Calculated properties

Crystal; Space group; Functional; Result
iron sulfarsenide (FeAsS); P21/c, no. 14; DFT (r2SCAN); "average self-force constant of Fe 308 N/m; average self-force constant of As 197 N/m; average self-force constant of S 247 N/m"
Cs2NaBiCl6; Fm-3m; r2SCAN+rVV10 and r2SCAN; "position of the strongest Raman peak 108 cm⁻¹; percentage share of the strongest Raman line in the spectrum's area 83; absolute Raman scattering efficiency of the strongest line 580 ×10⁻⁹ per cm per sr; Raman scattering efficiency integrated over the whole spectrum 710 ×10⁻⁹ per cm per sr; mean ε_∞ 2.97"
NiNb4Si; P4/mcc, no. 124; DFT (r2SCAN); "√⟨u_c²⟩ of Nb at 298 K 0.065 Å; rms thermal displacement of Nb atoms normal to the c axis at 298 K 0.062 Å; √⟨u_c²⟩ of Ni at 298 K 0.057 Å; rms thermal displacement of Ni atoms normal to the c axis at 298 K 0.063 Å; √⟨u_c²⟩ of Si at 298 K 0.058 Å; rms thermal displacement of Si atoms normal to the c axis at 298 K 0.065 Å"
MnCaSrTe3; Cmcm, no. 63; hybrid DFT (HSE06); "ε_inf 6.21; refractive index 2.49; birefringence 0.055; sub-gap reflectivity R 0.183; α_e 28.9 Å³ per formula unit"